Cs3Sr2Al10Ge2 (space group I4/mmm), (001) face, alternative termination / r²SCAN+rVV10 / vacuum work function 1.94 eV
Pt2CuGa (space group P4/mmm), (111) face / r2SCAN / vacuum work function 5.11 eV
BaPt2 (space group P6/mmm), (0001) face / PBE / vacuum work function 1.75 eV
PtBe (space group Pm-3m), (100) surface / r2SCAN / vacuum work function 4.53 eV
ScBe2 (space group P6/mmm), (10-11) face / r2SCAN / vacuum work function 3.40 eV
Pt2Be (space group I4/mmm), (103) face / PBE / vacuum work function 5.40 eV
CsCl-type IrAl, (211) face / r2SCAN / vacuum work function 4.62 eV
Ba2PdAu (space group P21/m), (100) surface / r2SCAN / vacuum work function 2.95 eV
PtPb2 (space group I4/mcm), (100) face / r²SCAN+rVV10 / vacuum work function 3.74 eV